Task: estimate the CHGNet 0.3.0 (machine-learned potential) result for MoWO5 (space group Amm2, no. 38).
Answer: V/N 14.2 Å³/atom